Computed values

La₂Si₂O₇ with an amorphous structure, one N2 molecule, at the bottleneck of one simulation cell, centered 1.9 Å from the nearest atom of the unperturbed glass, shortest guest–host contact N···O 2.39 Å | rev-vdW-DF2 on r2SCAN+rVV10 geometries (remark: not checked against measurements; a learned potential made the glass; bonds of the glass change; what the saddle joins is unconfirmed; a lower path may be missing; the top is approximate, as no saddle converged) | barrier to permeation (highest point of the easiest path through the glass, relative to the free gas) 2.22 eV | barrier to diffusion (highest point of the easiest path through the glass, relative to the lowest site) 1.90 eV
free-standing ZrO₂ slab (parent phase: tetragonal P42/nmc, orientation: (101), cation layers: 6), indexed on a 3.6 × 3.6 × 5.2 Å cell, with 2 H2O taken up on each face, doped with 1 Ge for Zr per 45 Å² cell, dopants in the middle layers | one-shot HSE06 on r2SCAN+rVV10 orbitals and geometries (remark: not checked against measurements; sensitive to the arrangement of H; the k-mesh can miss a band edge) | ionisation energy (mean of both faces) 7.66 eV | electron affinity (mean of both faces) 1.71 eV | calculated band gap (counting any surface states) 5.95 eV
amorphous GeSe2, over 5 cells of 102 atoms | r2SCAN+rVV10 (remark: a learned potential made the glass) | calculated median gap at Γ with tail states 1.17 eV
germanium, pair made of a Sn substitutional and a N substitutional, spin state with total moment 0 μB for defect charge +1 and 1 μB for defect charge 0 | hybrid DFT (HSE06) (remark: such values missed their lab check) | relaxation energy (charge +1, from the geometry of charge 0) 0.03 eV | Huang Rhys factor (charge +1, from the geometry of charge 0) 1.8 | effective phonon energy (charge +1, along the +1/0 configuration coordinate) 18 meV | relaxation energy (charge 0, from the geometry of charge +1) 0.03 eV | Huang Rhys factor (charge 0, from the geometry of charge +1) 1.8 | effective phonon energy (charge 0, along the +1/0 configuration coordinate) 18 meV
reaction 2 Ni(CH2CHCH2)Cp(g) + 2 SiH3Cl(g) → Ni2Si(s) + 2 CpH(g) + 2 CH3CHCH2(g) + SiCl2(g) + H2(g) | ωB97M-V with measured sublimation enthalpies and rev-vdW-DF2's formation energy of the solid (remark: this method missed its lab check) | reaction enthalpy at 298 K -3.56 eV
wet-etch step in which water cleaves the Ge-O bond of GeF₃-OSi(OH)₃ (cluster model of Ge silicate), associative route in pure H₂O, 3 explicit waters in addition to the reactants | ωB97M-V/SMD//B3LYP-D4 (remark: this method missed its lab check) | Gibbs energy of the reactant complex relative to the separated reactants (25 °C) 5.0 kJ/mol | Gibbs energy of the first transition state relative to the separated reactants (Ge-O forms, 25 °C) 9.5 kJ/mol | Gibbs energy of the first intermediate relative to the separated reactants (adduct, 25 °C) -30.5 kJ/mol | Gibbs energy of the second transition state relative to the separated reactants (Ge-O forms, 25 °C) -19.2 kJ/mol | Gibbs energy of the second intermediate relative to the separated reactants (adduct, 25 °C) -58.4 kJ/mol | Gibbs energy of the third transition state relative to the separated reactants (2 H transfers, 25 °C) -26.4 kJ/mol
reaction Al(C2H5)3* → Al(C2H5)2* + C2H5* on Al-terminated γ-TiAl(110) precovered with 2.9 CH3CH(CH3)O per nm², periodic surface cell of 1.37 square nanometres | optB88-vdW//rev-vdW-DF2 (remark: the same calculation in rev-vdW-DF2 missed its lab check on clean surfaces' barriers; it may split as it lands; the saddle has no imaginary mode on a rigid slab) | activation barrier from the adsorbed reactant 0.20 eV
gallium arsenide, Ag substituting for Ga, minimum-energy configuration at every charge state | hybrid DFT (HSE06) | transition level above valence band (0/-1) 0.27 eV | pressure coefficient of the transition level's height above the valence band (0/-1) 1 meV/GPa | pressure coefficient of the transition level's depth below the conduction band (0/-1) 116 meV/GPa [expt.: GaAs (F-43m): defect level above the valence band = 0.239 eV (for Ag, acceptor)]
OH-terminated α-cristobalite SiO₂(101) with 4.9 OH nm⁻² as single silanols, reaction O-Si(NCO)3* + H2O → O-Si(NCO)2(OH)* + HNCO (co-reactant's ligand exchange; following O-H* + Si(NCO)4 → O-Si(NCO)3* + HNCO; the grafted Si is bonded to one O of the surface), computational cell spanning 1.63 nm^2 | transition-state theory on rev-vdW-DF2//r2SCAN+rVV10 (remark: r2SCAN+rVV10 missed its lab check on barriers) | log10 of the rate of crossing the barrier in s⁻¹ (from the gas at 1 Torr, per free site, 100 °C) -2.4 | log10 of the rate of crossing the barrier in s⁻¹ (from the gas at 1 Torr, per free site, 200 °C) -1.9 | log10 of the rate of crossing the barrier in s⁻¹ (from the gas at 1 Torr, per free site, 300 °C) -1.5 | log10 of the rate of crossing the barrier in s⁻¹ (from the gas at 1 Torr, per free site, 400 °C) -1.2 | log10 of the rate constant of crossing the barrier in s⁻¹ (from the adsorbed state, 100 °C) -0.2 | log10 of the rate constant of crossing the barrier in s⁻¹ (from the adsorbed state, 200 °C) 2.1
rhodium (Fm3̄m), atomic hydrogen adsorbed on the (111) surface, surface: vicinal (332) (unreconstructed), step: B (close-packed, triangular microfacet), terrace width: 12.3 Å, coverage: 1 H/8.0 Å of step, site: mid-terrace hcp hollow, coordination: 3 Rh_terrace | r2SCAN+rVV10 on rescaled PBEsol geometries (remark: not checked against measurements; run without spin, though the metal is nearly magnetic) | energy relative to its best terrace site 0.03 eV
gas-phase abstraction Ti(CH3)2Cp2 + O → Ti(CH2)(CH3)Cp2 + OH | ωB97X-D3(BJ) | reaction entropy at 298 K and 1 bar 30.6 J/(mol K) | zero-point contribution to the reaction enthalpy -11.9 kJ/mol
gas-phase dissociation SeMe(NEt2)⁻ (in loosely held pieces) → SeMe + NEt2⁻ | ωB97M-V//ωB97X-D3(BJ) (remark: not checked against measurements) | dissociation energy at 0 K 1.45 eV
one Br atom on free-standing monolayer h-BN, four-atom hole around one N (that N and its three neighbours removed) | r2SCAN+rVV10 (remark: not checked against measurements; roughly relaxed, and needn't be a minimum or a saddle) | energy relative to the free atom (held at the neck of the widest channel) -1.28 eV
CCCH₂CH₂CHO* → CCCH₂CH₂CO* + H* on Ir(100) | rev-vdW-DF2 (remark: not checked against measurements) | reaction energy (each species adsorbed separately) -0.76 eV
β-phase Ga₂O₃(010) surface after hydroxylation, with areal densities of 5.8 nm⁻² for terminal OH and 5.8 nm⁻² for bridging OH, reaction O-SnMe(NMe2)2* + H2O → O-SnMe(NMe2)(OH)* + HNMe2 (co-reactant's ligand exchange; following O-H* + SnMe(NMe2)3 → O-SnMe(NMe2)2* + HNMe2; the grafted Sn is bonded to one O and one OH of the surface), 1.37 nm² simulation cell | transition-state theory on ωB97M-V//r2SCAN+rVV10 (remark: r2SCAN+rVV10 missed its lab check on barriers; a higher saddle may lie on the way; the barrier may be largely the molecule's release from another site) | log10 of the rate constant of crossing the barrier in s⁻¹ (from the adsorbed state, 300 °C) 5.0 | log10 of the rate constant of crossing the barrier in s⁻¹ (from the adsorbed state, 400 °C) 6.1
uncovered (0001) face of titanium, surface Ti atom (bonded to 2 H and 9 Ti, and to C of the adsorbate; 0.2 Å above the adsorbate-free surface's top heavy atom; one of 2 alike) beside reacted SiMe3(NHSiMe3) (split into C6H12NSi2 (on Ti) and 7 × H (on Ti)), adsorbed at an areal density of 0.84/nm² | RPBE ΔSCF on r2SCAN+rVV10 geometries (remark: its lab check passed, but had no case like this; other products may be lower) | core-level Ti 2p3/2 binding energy (from the Fermi level, calibrated to one measured line) 453.98 eV | core-level Ti 2p3/2 binding-energy shift (relative to the substrate's own line) 0.25 eV
gas-phase ion-pair formation e⁻ + Pt(MeCp) → Pt⁻ + MeCp⁺ + e⁻ | CCSD(T)//ωB97X-D3(BJ) (remark: not checked against measurements; a ground state's spin is unsure) | thermochemical threshold energy at 0 K 8.66 eV
uncovered (110) face of molybdenum, band of the symmetric Mo-C stretch of CH2 bonded to C and two Mo (mixed with the skeletal bend at CH2 bonded to C and three Mo; one mode per cell) at the reacting site after the step Et* → CH2=CH2* + H* (earlier: Et is adsorbed alone), slab model with a cell area of 1.1 nm² | rev-vdW-DF2 (remark: such values missed their lab check in r2SCAN+rVV10; the product may have lower forms) | harmonic wavenumber 478 cm-1
initially bare 4H-SiC(11-20), after adsorbing 14.9 Cl per nm², 1.07 nm² cell | r2SCAN+rVV10 (remark: a rebuilt layer, which a real surface needn't reach) | number of broken back bonds in the cell 12
Ga vacancy (V_Ga) near the heterojunction of pseudomorphic Al₀.₂₅Ga₀.₇₅N with GaN(0001), 6.1 Å inside Al₀.₂₅Ga₀.₇₅N, measured from interface 2 with the N-polar (0001̄) face of GaN, bonded to 4 N | TASK (remark: one site in one model; one charge is only metastable; the defect moves or rebonds away from this site; includes a wider rearrangement of the stack; a broken-symmetry spin state; the same calculation in HSE06 missed its lab check) | transition level above valence band of GaN (+2/+1) -0.41 eV
cubic scandium oxide (Ia3̄), pair made of an O vacancy and Zr substituting for Sc, charge +1, on the Sc site with 6 O at 2.08 to 2.16 Å, atom: Sc with 5 O at 2.06 to 2.14 Å, 2.1 Å from the defect | r2SCAN ΔSCF (remark: such values missed their lab check, which had only other elements) | core-level Sc 2p binding-energy shift (relative to the same site in the perfect crystal) -0.51 eV | core-level Sc 2p binding-energy shift (relative to the mean over Sc's sites in the perfect crystal) -0.54 eV | initial-state part of the Sc 2p shift (relative to the same site in the perfect crystal) 0.21 eV | final-state (screening) part of the Sc 2p shift (relative to the same site in the perfect crystal) -0.72 eV
hydroxylated α-Al₂O₃(0001) surface with 15.3 bridging OH groups per nm², surface O atom (bonded to H and Al, and to Al of the adsorbate; 0.2 Å above the adsorbate-free surface's top heavy atom) beside the adsorbed product of the step O-AlMeCl* + O3 → O-AlCl(CH2-OOOH)* (earlier: AlMe2Cl monomer binds at O-H and loses Me as CH4), adsorbed at an areal density of 0.73/nm² | r2SCAN on r2SCAN+rVV10 geometries (remark: the product may have lower forms) | Bader charge of O (ground state) -1.54 e | Bader charge of O (with the core hole, counting its charge) -0.95 e
Pt (Fm-3m), Sb on Pt's site at the top of the slip by 1/6[11-2] on (111) | RPBE on r2SCAN geometries (remark: not checked against measurements) | segregation energy (on the site nearest the fault plane, negative if bound) -0.197 eV
2H-WSe2 (P63/mmc), Nb on W's site next to O on Se's site, 2H polytype, at the measured lattice, charge -1, Cs symmetry, local vibrational mode: the highest of 5 | DFT (r2SCAN) | harmonic wavenumber 524 cm-1 | harmonic wavenumber (¹⁸O in place of ¹⁶O at the defect's O) 496 cm-1